Compound  System  Method  Remark  Length of the shortest ruthenium–oxygen bond [Å]  Length of the longest ruthenium–oxygen bond [Å]  Height z (z = 0 at the top heavy atom of the adsorbate-free surface) [Å]
bare W(110) surface  Ru atom (bonded to 4 O) of intact adsorbed RuO4, surface coverage 0.88 nm⁻²  r²SCAN+rVV10  partly dissociated, with a bond stretched by over 18%; at best metastable, as a reacted form is lower  1.64  2.10  2.7